Calculated properties

Within r2SCAN, interstitial C at the Σ23 (5 $\bar{1}$4 3)/($\bar{5}$ $\bar{1}$3 6) asymmetric GB of bcc Mo, θ = 40.5° (site ranked 2 of 82 from the most stable by a learned potential, 0.66 solute atoms per nm²) (remark: not checked against measurements) is found to have a segregation energy E$_{seg}$, referenced to the lowest-energy site in bulk Mo (negative means segregation is favorable) of -2.40 eV.